DFT results

Q: What does r²SCAN give for Os4Ga2Al2Ge3 (P-4c2)?
A: The formation energy is -0.23 eV per atom.

Task: estimate the r2SCAN+D4 result for Si2Te (Cmcm).
Answer: bulk modulus 35 GPa